Computed values

Nb6AlAu (Pm-3) by PET-MAD-S 1.6 (machine-learned potential) (remark: doubtful: the cell and its end members may not have kept one structure) => ΔH_mix relative to Nb3Au (Pm-3n) and Nb3Al (Pm-3n) -13.75 meV/atom